At the rev-vdW-DF2 + harmonic transition-state theory level, F migration toward the interior of Ti5Si3 at its Si/Ti-terminated (0001) facet (2.1 F atoms per nm², from the lowest-energy adsorption site to the lowest-energy subsurface site at depth ≤ 2.15 Å) (remark: not checked against measurements; not fully relaxed) shows a log10 k (k in s⁻¹) at 200 °C of -8.0, a log10 k (k in s⁻¹) at 300 °C of -4.4 and a log10 k (k in s⁻¹) at 400 °C of -1.8. According to RPBE + harmonic transition-state theory on rescaled rev-vdW-DF2 geometries and vibrations, N diffusion toward the bulk at the Sc-terminated ScSi(010) surface (axes c < a < b, the most weakly bound atom of an adsorbed layer of 10.3 N atoms/nm² (6 per cell), with the others left on the surface, from its most stable site up to 2.15 Å deep to that 2.15 to 4.3 Å deep) (remark: not checked against measurements) has a log10 k (k in s⁻¹) at 200 °C of -0.6, a log10 k (k in s⁻¹) at 300 °C of 1.8 and a log10 k (k in s⁻¹) at 400 °C of 3.4. According to BEEF-vdW + harmonic transition-state theory on rescaled rev-vdW-DF2 geometries and vibrations, outdiffusion of atomic nitrogen at the silicon/titanium-terminated TiSi(210) surface (axes b < c < a, the most weakly bound atom of an adsorbed layer of 5.1 N atoms/nm² (5 per cell), with the others left on the surface, from its most stable site 2.15 to 4.3 Å deep to that up to 2.15 Å deep) (remark: not checked against measurements) has a log10 k (k in s⁻¹) at 200 °C of 1.6, a log10 k (k in s⁻¹) at 300 °C of 3.6 and a log10 k (k in s⁻¹) at 400 °C of 4.9. At the transition-state theory on r²SCAN+rVV10 level, the reaction Si-CH3 + CH3OH → Si-OCH3 + CH4 of one molecule with one Si-CH3 bond in carbon-doped oxide (SiCOH) with one CH3 per Si (amorphous Si22C22O33H66 model) (single site chosen for a low-energy product: bond length 1.85 Å, Si under attack with 3 O and 1 C neighbors, departing C with 3 H and 1 Si neighbors and angles to the bond of 111°, 111° and 112°) (remark: not checked against measurements; the glass is a bond-switching model; may be several orders of magnitude too high; no tunnelling or back reaction) shows a log₁₀ of the elementary-step rate constant in s⁻¹ once the molecule has reached the bond, at 25 °C of -13.1 and a decadic logarithm of the rate in s⁻¹, normalised per bond, with the dissolved molecules in equilibrium with 1 bar of gas at 25 °C of -21.8. According to RPBE + harmonic transition-state theory on rescaled rev-vdW-DF2 geometries and vibrations, in-diffusion of F at Mo/Si-terminated tetragonal MoSi2(110) (the most weakly bound atom of an adsorbed layer of 5.6 F atoms/nm² (3 per cell), with the others left on the surface, from its most stable site on the surface to that 2.15 to 4.3 Å deep) (remark: not checked against measurements; a lower route may have been missed; rough, as the saddle is mainly a motion of other atoms; the saddle leads to a state with a displaced host atom) has a log10 k (k in s⁻¹) at 200 °C of -44.4, a log10 k (k in s⁻¹) at 300 °C of -34.6 and a log10 k (k in s⁻¹) at 400 °C of -27.6. According to transition-state theory on r²SCAN+rVV10, the reaction As-As + HF → As-F + H-As of one molecule with one As-As bond in As2Se3 glass (at one 2.57 Å bond picked for a low product, with the attacked As bonded to 2 Se and 1 As, and the leaving As to 2 Se and 1 As at angles of 97° and 98° to the bond) (remark: not checked against measurements; a learned potential made the glass; other bonds change too; may be several orders of magnitude too high; a higher saddle may lie on the way; no tunnelling or back reaction) has a log₁₀ of the elementary-step rate constant in s⁻¹ once the molecule has reached the bond, at 25 °C of -16.4 and a decadic logarithm of the rate in s⁻¹, normalised per bond, with the dissolved molecules in equilibrium with 1 bar of gas at 25 °C of -18.0. At the rev-vdW-DF2 + harmonic transition-state theory level, outward diffusion of H at the Si-terminated C49-TiSi2(021) surface (axes a < c < b, the most weakly bound atom of an adsorbed layer of 9.8 H atoms/nm² (8 per cell), with the others left on the surface, from its most stable site 2.37 to 4.73 Å deep to that up to 2.37 Å deep, no tunneling) (remark: not checked against measurements; the real surface would probably be partly covered by its own adatoms; metastable, as a structure with another adatom moved lies lower; a lower minimum on the inner side makes the barrier from there higher; the saddle leads to a state with another adatom moved) shows a log10 k (k in s⁻¹) at 200 °C of 12.9, a log10 k (k in s⁻¹) at 300 °C of 13.0 and a log10 k (k in s⁻¹) at 400 °C of 13.0. At the rev-vdW-DF2 + harmonic transition-state theory level, near-surface H out-diffusion in Mo(100) (0–2.15 Å → surface step for the most weakly bound of 15.1 H nm⁻² (12/cell), between the most stable sites of each, other adatoms on the surface, no tunneling) (remark: not checked against measurements) shows a log10 k (k in s⁻¹) at 200 °C of 11.7, a log10 k (k in s⁻¹) at 300 °C of 12.0 and a log10 k (k in s⁻¹) at 400 °C of 12.2. At the transition-state theory on r²SCAN+rVV10 level, the reaction Si-C + HCl → Si-Cl + H-C of one molecule with one Si-C bond in amorphous Si46N32C26H28 (SiCN:H, [H] = 21 at.%) (at one 1.94 Å Si–C bond selected for a low transition-state energy, attacked Si coordinated by 2 N and 2 C, leaving C by 4 Si at 85°, 91° and 134° to that bond) (remark: not checked against measurements; the glass is a bond-switching model; this glass's gap and easiest reactions may be those of defects; the highest of 2 saddles; a higher saddle may lie on the way; no tunnelling or back reaction) shows a log₁₀ of the elementary-step rate constant in s⁻¹ once the molecule has reached the bond, at 400 °C of 2.8, a decadic logarithm of the rate in s⁻¹, normalised per bond, with the dissolved molecules in equilibrium with 1 bar of gas at 400 °C of -0.2, a log₁₀ of the elementary-step rate constant in s⁻¹ once the molecule has reached the bond, at 900 °C of 7.0 and a decadic logarithm of the rate in s⁻¹, normalised per bond, with the dissolved molecules in equilibrium with 1 bar of gas at 900 °C of 2.4. According to transition-state theory on r²SCAN+rVV10, the reaction Hf-O + NH3 → Hf-NH2 + H-O of one molecule with one Hf-O bond in amorphous HfAl2O5 (at one 2.12 Å bond picked as typical, with the attacked Hf bonded to 6 O, and the leaving O to 2 Al and 1 Hf at angles of 117° and 132° to the bond) (remark: not checked against measurements; a learned potential made the glass; other bonds change too; may be several orders of magnitude too high; the search is unsure in glasses with a metal; includes the molecule's move from another atom, where it may react more easily; the attacked bond doesn't fully break; no tunnelling or back reaction) has a log₁₀ of the elementary-step rate constant in s⁻¹ once the molecule has reached the bond, at 25 °C of -20.8. At the transition-state theory on r²SCAN+rVV10 level, the reaction Si-N + HCl → Si-Cl + H-N of one molecule with one Si-N bond in Si4O5N2 glass (single representative site, d(Si–N) = 1.71 Å, attacked Si coordination: 1 O + 3 N, leaving N coordination: 3 Si, ∠Si–N–Si = 113° and 119° to the breaking bond) (remark: not checked against measurements; a learned potential made the glass; may be several orders of magnitude too high; the highest of 2 saddles; the attacked bond doesn't fully break; no tunnelling or back reaction) shows a log₁₀ of the elementary-step rate constant in s⁻¹ once the molecule has reached the bond, at 25 °C of -8.4 and a decadic logarithm of the rate in s⁻¹, normalised per bond, with the dissolved molecules in equilibrium with 1 bar of gas at 25 °C of -17.8. At the transition-state theory on r²SCAN+rVV10 level, the reaction Si-C + HCl → Si-Cl + H-C of one molecule with one Si-C bond in hydrogenated amorphous silicon carbide (SiC:H) with 42% H (modelled as Si40C44H60) (at one 1.88 Å bond picked for a low transition state, with the attacked Si bonded to 3 C and 1 Si, and the leaving C to 2 H and 2 Si at angles of 111°, 111° and 112° to the bond) (remark: not checked against measurements; the glass is a bond-switching model; may be several orders of magnitude too high; no tunnelling or back reaction) shows a log₁₀ of the elementary-step rate constant in s⁻¹ once the molecule has reached the bond, at 25 °C of -4.4 and a decadic logarithm of the rate in s⁻¹, normalised per bond, with the dissolved molecules in equilibrium with 1 bar of gas at 25 °C of -6.2.